Calculated properties

formula  space group  system  theory  remark  effective mass of electrons [m0]
Ga4Se3S  C2/m  nanosheet, 1 monolayer  r2SCAN+D3(BJ)  -  0.28
HfGeO4  P21212  -  MS0  -  0.44
Zn2CdS2Te  P3m1  -  DFT (PBEsol)  doubtful: the gap is so narrow that the bands may be inverted  0.09
Hf3S5Te  P31m  nanosheet, 1 monolayer  rVV10  -  0.43
GaInSeTe  P63mc  -  r2SCAN+D3(BJ)  doubtful  0.12
Ag2Y2S2TeSe  P1  -  MS0  -  0.38
BaLi2SiSTeSe2  Cm  -  hybrid DFT (HSE06)  -  0.39
double perovskite CoCa2TeO6  -  -  r2SCAN+rVV10  -  2.50
HfZnO3  R-3  -  HSEsol  -  0.40
CdMg2Zn2O5  C2  -  DFT (r2SCAN)  -  0.27
Ta2ScLuO8  P2  -  DFT (r2SCAN)  -  1.80
SrHgO2  R-3m  -  hybrid DFT (HSE06)  -  0.58